DFT results

clean Ir(111), C atom (bonded to H and 2 C, and to Ir of the surface; one of 2 alike) of intact adsorbed Pt(MeCp)Me3, surface coverage 0.98 nm⁻²; r²SCAN on r²SCAN+rVV10 geometries; ground-state partial charge on C from Bader analysis -0.12 e; Q_Bader of C (final state, incl. core-hole charge) -1.06 e; change in adsorbate Bader electron population from the ground state to the core-hole state (overestimates electron transfer) 0.88; max–min spread in initial-state C 1s chemical shifts among like atoms 0.18 eV
(111)-oriented CoSi2 with a bare surface ending in the atomic planes Si, Co, Si, surface Co atom (bonded to 6 Si, and to C of the adsorbate; 0.1 Å below the adsorbate-free surface's top heavy atom) beside intact adsorbed CoCp(CO)2, surface coverage 0.91 nm⁻²; r²SCAN ΔSCF on r²SCAN+rVV10 geometries (remark: its lab check passed, but had no case like this; partly dissociated, with a bond stretched by over 18%); ΔEB(Co 2p3/2) relative to the substrate line 0.31 eV; ΔBE_initial(Co 2p3/2) vs. substrate peak 0.48 eV; ΔBE_final(Co 2p3/2) vs. substrate peak -0.17 eV
4H-SiC (P63mc, No. 186), substitutional boron on the carbon site, C(k) site, total magnetization 1 μ_B (q = 0) and 0 μ_B (q = -1); DD-r²SCAN (remark: such values missed their lab check); luminescence band width at 0 K for capture of an electron by the defect with charge 0 0.45 eV
interstitial O in amorphous InGaZnO4 of low density (5.53 g/cm³), at a site where it rests at charge 0 as a peroxide ion, with O bonded to Zn at 2.06 Å, Ga at 2.23 Å, In at 2.43 Å, and O bonded to Zn at 2.03 Å, In at 2.19 Å; DFT-HSE06 (remark: a learned potential made the glass; not checked against measurements, and a related check on crystals missed; a single hole may be bound too weakly; one site in one model); effective two-electron correlation energy (U_eff) -0.02 eV
gas-phase reaction TiCp2Cl2 + NH3 → TiCpCl2(NH2) + CpH; transition-state theory on r²SCAN-D4//PBE0-D3(BJ) (remark: not checked against measurements; the barrier from the reactants' complex may be much higher); log10(k′/s⁻¹), with k′ the pseudo-first-order rate constant at 100 Pa co-reactant and 200 °C -6.6; log10(k′/s⁻¹), with k′ the pseudo-first-order rate constant at 100 Pa co-reactant and 300 °C -5.0; log10(k′/s⁻¹), with k′ the pseudo-first-order rate constant at 100 Pa co-reactant and 400 °C -3.8
amorphous In-Ga-Zn oxide (In:Ga:Zn = 4:2:3), Ga atom (bonded to 4 O at 1.81 to 1.97 Å), defect-free, quenched sample 5; r²SCAN with semicore states (remark: such values missed their lab check; a learned potential made the glass); NQCC C_Q for Ga-71 18.9 MHz
loss of one Cl atom from adsorbed Ta(CH3)Cl2 to the surface, forming Ta(CH3)Cl* and Cl*, on Si-terminated TaSi2(10-12); r²SCAN+rVV10//rev-vdW-DF2 (remark: the same calculation in rev-vdW-DF2 missed its lab check; the surface itself rearranges); activation energy from the adsorbed reactant 0.63 eV
reaction Ru(Me-amd)2(CO)2* + H* → Ru(Me-amd)(CO)2* + HMe-amd* on Ru(10-15), HMe-amd: N,N'-dimethylacetamidine, Me-amd: N,N'-dimethylacetamidinate; RPBE//rev-vdW-DF2 (remark: a lower path, on which other bonds change too, may exist; only an estimate, as no saddle converged; further bonds break past the saddle); reaction barrier referenced to the separately adsorbed reactants 1.06 eV